Simulation summary

Crystal & Case & Functional & Remark & C-F bond distance [Å] & Carbon–carbon bond length [Å] & z − z(top heavy atom of the adsorbate-free surface) [Å] \\
\hline
clean (100)-oriented MgO surface & C atom (in C4F5; bonded to 2 F and C) of reacted hexafluorobutadiene (split into C4F5 (on Mg and O) and F (on Mg)), areal coverage of 0.71 per square nanometer & r2SCAN+rVV10 & other products may be lower & 1.31 & 1.33 & 4.4 \\